First-principles data

Within r2SCAN meta-GGA, BaCaZnBi2 (space group Cmc21) is found to have a distance from Ca to its farthest first-shell neighbor of 3.281 Å.
Within HSE06 hybrid DFT, calcium indium oxide (space group Cmcm) ((100) plane strained biaxially by +0.5%) is found to have a distance from Ca to its farthest first-shell neighbor of 2.489 Å and a strain along the (100) plane normal of -0.270 %.
Ca6S5Se (space group C2/m) (uniaxial strain ε = -3% along [100]) was studied in r2SCAN meta-GGA, where its distance from Ca to its farthest first-shell neighbor equals 2.909 Å and its average strain perpendicular to the loading direction equals 0.746 %.
BaCaMo4O8 (space group Amm2) (+2.4% uniaxial strain along [001]) was studied in r2SCAN meta-GGA, where its distance from Ca to its farthest first-shell neighbor equals 2.598 Å.